Task: estimate the r2SCAN result for Ag on Hf's site in HfSiO4 (space group I41/amd) (remark: this charge state isn't settled).
Answer: minimum Ag–O interatomic distance in charge state -2 2.17 angstrom, Ag displacement from the ideal lattice site, charge state -2 0.00 angstrom, minimum Ag–O interatomic distance in charge state -3 2.27 angstrom and Ag displacement from the ideal lattice site, charge state -3 0.00 angstrom

Q: What does DD-RSH-CAM give for silver replacing titanium in tetragonal BaTiO3 (remark: the perfect host is probably unstable at 0 K; this charge state isn't settled)?
A: The minimum Ag–O interatomic distance in charge state +1 is 1.93 angstrom, the Ag displacement from the ideal lattice site, charge state +1 is 0.21 angstrom, the minimum Ag–O interatomic distance in charge state 0 is 2.00 angstrom, the Ag displacement from the ideal lattice site, charge state 0 is 0.12 angstrom, the minimum Ag–O interatomic distance in charge state -1 is 2.00 angstrom and the Ag displacement from the ideal lattice site, charge state -1 is 0.13 angstrom.